DFT results

When a disordered solid solution of Mo₀.₇₅W₀.₂₅Se₂ [P6₃/mmc, #194] is calculated with r2SCAN+rVV10, the energy of formation is -0.7 eV/atom.

We ran r2SCAN with HSE06 band edges on Cr at an interstitial site in cubic diamond (C) and found that its emission width at 300 K (hole capture at charge -1) is 0.30 eV.

We ran DFT-r2SCAN on the (11-20) surface of Na2TiF6 [P321] (ending in 2 Na over 2 F, from the bulk band edges) and found that its ionization energy is 8.9 eV.

When the (101̄1) surface of Bi2Te3-type In₂Te₃ (Te termination above In and Te) is calculated with r2SCAN+rVV10, the work function is 6.0 eV.

When the (112̄2) surface of low-temperature phase BiMn (a half-occupied layer of Mn termination above Bi) is calculated with DFT-r2SCAN, the surface energy is 0.6 J/m2.

We ran DFT-HSE06 on the (100) surface of tetragonal Pb₂ZrTiO₆ (lead zirconium titanium oxide) [I4mm, #107] (2 O termination above Pb₂ZrTiO₂, from the bulk band edges) and found that its electron affinity is 1.9 eV.

When the (110) surface of monoclinic SrCa₃IrO₆ (strontium calcium iridium oxide) [C2, #5] (Sr termination above O, from the bulk band edges) is calculated with DFT-r2SCAN, the electron affinity is 2.7 eV.

We ran DD-RSH-CAM on an As antisite on the Se site in rhombohedral Al₄CdAs₄Se [R3m, #160] (remark: further charges may be stable) and found that its transition level above valence band (0/-1) is 0.75 eV and its transition level below conduction band (0/-1) is 1.67 eV.

We ran DFT-HSE06 on a Li-for-Mg substitution in tetragonal Ga₂MgSiN₄ [I4̄2m, #121] (remark: further charges may be stable) and found that its transition level above valence band (0/-1) is 0.82 eV and its transition level below conduction band (0/-1) is 3.37 eV.

When La on Zr's site next to Ta on Hf's site in HfZrO4 [Pc] (an ordered alloy) is calculated with PBE0, the metastable transition level above valence band (-1/-2) is 5.57 eV and the metastable transition level above valence band (-2/-3) is 5.53 eV.

We ran DFT-r2SCAN on the (010) surface of double perovskite La₂LiSbO₆ (O termination above O and La) and found that its outer atoms move out from slab middle (O) is -0.26 Å.

When the (201) surface of monoclinic Zr₈Co₂N (zirconium cobalt nitride) [C2/m, #12] (2 Zr termination above Zr) is calculated with DFT-r2SCAN, the surface energy is 1.6 J/m2.

We ran r2SCAN with HSE06 band edges on Ge vacancy in titanite-type CaGe2O5 [C2/c] (site 4e at 0 0.69 0.25) (remark: further charges may be stable) and found that its transition level above valence band (0/-2) is 2.38 eV, its transition level below conduction band (0/-2) is 2.25 eV, its transition level above valence band (-2/-3) is 2.83 eV, its transition level below conduction band (-2/-3) is 1.80 eV, its transition level above valence band (-3/-4) is 3.27 eV and its transition level below conduction band (-3/-4) is 1.35 eV.

We ran DFT-r2SCAN on the (111) surface of cubic V₆Ni₁₆Si₇ (vanadium nickel silicide) [Fm3̄m, #225] (3 V termination above 3 Ni and, on the other side, 3 Ni termination above Ni₂Si₄) and found that its mean surface energy is 2.27 J/m² and its mean tensile surface stress averaged over directions is 1.2 N/m.

When a Cr-for-Al substitution in monoclinic Al₂SrO₄ (site 2a at 0.22 0.32 0.71) is calculated with DFT-HSE06, the transition level above valence band (+2/+1) is 0.85 eV, the transition level below conduction band (+2/+1) is 5.10 eV, the transition level above valence band (+1/0) is 3.35 eV, the transition level below conduction band (+1/0) is 2.60 eV, the transition level above valence band (0/-1) is 4.76 eV and the transition level below conduction band (0/-1) is 1.19 eV.

When a Si-for-P substitution in hexagonal CaP (calcium phosphide) [P6̄2m, #189] (site 2e at 0 0 0.3, in the growth that favours it most) is calculated with r2SCAN with HSE06 band edges, the formation energy with Fermi level at valence band top (charge +2) is 2.51 eV, the formation energy with Fermi level at valence band top (charge +1) is 1.97 eV, the formation energy with Fermi level at valence band top (charge 0) is 2.15 eV and the formation energy with Fermi level at valence band top (charge -1) is 2.73 eV.

We ran r2SCAN+rVV10 with HSE06 band edges on a P self-interstitial in cubic In₈As₇P [F4̄3m, #216] and found that its zero phonon line (hole capture at charge 0) is 0.32 eV and its relaxation energy (hole capture at charge 0) is 0.31 eV.

We ran r2SCAN+rVV10 on the (001) surface of Na2Ir(OH)6 [P-1] (ending in OH over Na) and found that its moment within spheres of topmost atoms (Ir) is 0.49 μB.

When a Mg-for-Hf substitution adjacent to a F-for-O substitution in monoclinic HfO₂ [P2₁/c, #14] is calculated with DFT-HSE06 (remark: the host may rearrange around F_O–Mg_Hf(+1); shallow levels aren't counted), the highest stable charge is 1 e.

When the (110) surface of tetragonal SnGa₄Sb₂Se [I4̄2m, #121] (a half-occupied layer of Ga₂Sb₂ termination above Ga₂SnSe, from the bulk band edges) is calculated with r2SCAN+rVV10, the electron affinity is 4.5 eV.

When interstitial H in BaTb2S4 [Pnma] is calculated with r2SCAN+rVV10 with HSE06 band edges (remark: 4f levels left out), the transition level above valence band (+1/-1) is 1.87 eV and the transition level below conduction band (+1/-1) is 0.71 eV.

We ran DFT-HSE06 on the (112̄0) surface of trigonal In₂TeO₆ [P321, #150] (In termination above 4 O, from the bulk band edges) and found that its ionization energy is 7.7 eV.

We ran r2SCAN+U+rVV10 on CrICl2 [C2/m] and found that its sizes of spin moments (with spin-orbit coupling, Cr) is 2.83 μB.

When a Ti antisite on the Zn site in tetragonal Zn₂TiO₄ (zinc titanium oxide) [P4₃22, #95] (site 4a at 0 0.24 0) is calculated with r2SCAN with HSE06 band edges (remark: further charges may be stable), the zero phonon line (hole capture at charge +1) is 3.24 eV, the relaxation energy (hole capture at charge +1) is 0.88 eV, the mean phonon energy (hole capture at charge +1) is 67 meV, the lower bound on the Huang Rhys factor (hole capture at charge +1) is 13.2, the classical barrier to nonradiative capture (hole capture at charge +1) is 1.59 eV and the emission peak if radiative (hole capture at charge +1) is 2.36 eV.